Q: What does r2SCAN+rVV10 give for cubic MgPd(110) deposited on cubic ZnSe(110) (remark: this method failed a lab check: work of separation)?
A: The work of interfacial separation is 1.16 J/m^2.

Task: estimate the r2SCAN+rVV10 result for rhombohedral B<sub>6</sub>As(0001) deposited on cubic Cu<sub>2</sub>O(111).
Answer: work of interfacial separation 2.96 J/m^2, minimum distance across the interface d<sub>min</sub> 1.45 Å and interfacial dipole energy 0.87 eV

Q: What does r2SCAN+rVV10 give for P63/mmc Hf2S(0001) on P63/mmc V2AlC(0001)?
A: The work of interfacial separation is 4.41 J/m^2, the minimum distance across the interface d<sub>min</sub> is 2.62 Å and the junction contact potential is -0.37 eV.

Q: What does r2SCAN+rVV10 give for tetragonal Pa(110) deposited on cubic YB<sub>6</sub>(111)?
A: The work of interfacial separation is 2.59 J/m^2, the minimum distance across the interface d<sub>min</sub> is 2.47 Å and the junction contact potential is -0.76 eV.